Simulation summary

Formula; Symmetry; Case; Functional; Electronic DOS in a window of about ±0.2 eV centered on the Fermi energy [states/eV per atom]; Strain energy [meV atom⁻¹]; Shear stress [GPa]
MoAs2 (molybdenum diarsenide); C2/m; +4.5% shear strain between [001] and [010]; DFT-PBEsol; 0.337; 7.945; 3.429